DFT results

[r2SCAN+D3(BJ)] Bi₂Sb₂SeTe₅ [Pm], two-dimensional structure, 1L: mean electron mass = 0.12 electron masses